Simulation summary

1. loss of one H atom from adsorbed CH₃C(CH₂)CH₃ to the surface, forming CH₃C(CH)CH₃* and H*, on Al-terminated Al₃Ti(110): optB88-vdW//rev-vdW-DF2 (remark: not checked against measurements) reaction energy E_rxn, non-interacting separate adsorbates 0.17 eV
2. cubic cadmium telluride in F4̄3m, hexagonal stacking inclusion, four layers thick, on (111), both faces together: LDA on r2SCAN geometries (remark: not checked against measurements) planar fault energy 29.2 mJ/m²
3. β-silicon nitride, Bi atom occupying a Si lattice site, net spin 1 μB at charge 0 and 0 μB at charge -1, in a metastable form at charge -1: r2SCAN (remark: one charge is never the lowest (negative U); such energies were too low in their lab check) vertical emission energy for recombination of a conduction band electron with the defect in charge state 0 2.02 eV, vertical defect-to-conduction-band transition energy, initial charge -1 4.56 eV, vertical emission energy for radiative capture of a hole by the defect in charge state -1 0.43 eV, vertical optical transition energy for hole ionization at q = 0 2.97 eV
4. interstitial H at the (112)[11̄0] symmetric tilt grain boundary in C11b MoSi₂, one solute atom per 0.82 nm²: r2SCAN (remark: not checked against measurements) Rice-Wang change in work of separation per solute atom, solute at its most stable site on either fracture surface (negative if embrittling) -0.52 eV, change in ideal work of separation per area, solute in its most stable free-surface site on either side -0.10 J/m^2, free-surface segregation energy ΔE_seg^FS in MoSi₂, relative to the solute on an interstitial bulk site, for the most stable site on either fracture surface (negative = segregation favored) -1.47 eV
5. tetragonal tantalum arsenide in I4₁md, freestanding 1.21-nm-thick (100)-oriented thin film, 7 atomic layers: r2SCAN (remark: magnetic here, unlike the bulk, perhaps spuriously; functionals differ widely on its moments) maximum magnetic moment per atomic site 0.14 μ_B, minimum local magnetic moment (negative if antiparallel to the largest) -0.06 μ_B, net total of the atom-resolved magnetic moments (28-atom cell) 0.26 μ_B
6. hydroxylated (0001) surface of α-Al₂O₃ with a bridging OH density of 15.3 nm⁻², F atom (bonded to Ga; accepting an H bond from O; one of 3 alike) of intact adsorbed GaF3, coverage 0.73 per nm²: r2SCAN ΔSCF on r2SCAN+rVV10 geometries (remark: not checked against measurements) F 1s XPS chemical shift referenced to the F atom bonded to Ga in the free GaF₃ molecule -3.12 eV, F 1s binding-energy shift excluding final-state relaxation, relative to F bound to Ga in gaseous GaF₃ -1.98 eV, screening term in ΔE_B(F 1s) relative to Ga-bound F in GaF₃(g) -1.14 eV
7. polar Pca2₁ phase of Hf₀.₅Zr₀.₅O₂ with 6.25 cat.% Ga and compensating vacancies on 1.56% of O sites, (111) film at 0% biaxial strain, one quasi-random Hf15Zr15Ga2O63 cell, uniform polarization reversal with oxygen crossing the cation planes, through Pbcm: PBEsol (remark: not checked against measurements) energy barrier for polarization reversal 141.6 meV per formula unit, energy difference between the reversed and initial states at fixed dopant positions 6.5 meV per formula unit, P_s = ΔP/2 along the c axis 70.5 μC/cm²
8. (Zn, Hf)-codoped w-Al₀.₆₇Sc₀.₃₃N with Zn on 8.33% and Hf on 8.33% of cation sites, stress-free, one quasi-random Al24Sc16Hf4Zn4N48 cell: r2SCAN+rVV10 mean Born effective charge of Zn, ⊥ c 1.90 e, mean c-axis Born effective charge of Zn 2.04 e, mean Born effective charge of N, ⊥ c -2.81 e, mean c-axis Born effective charge of N -3.04 e
9. isolated neutral Ba–Os diatomic system, lowest electronic state found, relative to the separate atoms: scalar-relativistic LDA (remark: not checked against measurements) pair potential V(r) at r = 0.9 Å 512.1 eV, pair potential V(r) at r = 1 Å 318.1 eV, pair potential V(r) at r = 1.1 Å 197.7 eV
10. gas-phase reaction Zr(CH3O)(MeCp)2(CH3) → Zr(cyclo[C(CH2)CHCHCHCH])(MeCp)(CH3) + CH3OH: transition-state theory on PBE0-D3(BJ) with Lindemann falloff (remark: the same calculation in ωB97M-V missed its lab check on main-group rates; the saddle lies below the separated products) log10 of the rate constant in s⁻¹ at 300 °C in 100 Pa of N₂ -4.2
11. amorphous HfO2 with 6.7 OH per nm², reaction OH* + PhPO3H2 → C6H6O3P* + H2O (with further changes of bonds; PhPO3H2 = phenylphosphonic acid), 1.19 nm² cell: ωB97M-V//r2SCAN+rVV10 (remark: r2SCAN+rVV10 missed its lab check on barriers; one patch of a glass that a learned potential made) surface reaction barrier starting from the adsorbed state 0.13 eV, apparent activation energy relative to the separated reactants -1.93 eV
12. gaseous Si2Br6, name: hexabromodisilane: ωB97X-D3(BJ) ZPVE 0.261 eV, lowest vibrational frequency in the harmonic approximation 17 cm^-1, harmonic wavenumber of the highest-frequency mode 601 cm^-1